compound & functional & bulk modulus [GPa] \\
\hline
perovskite TlCrO$_{3}$ & r2SCAN+U & 196 \\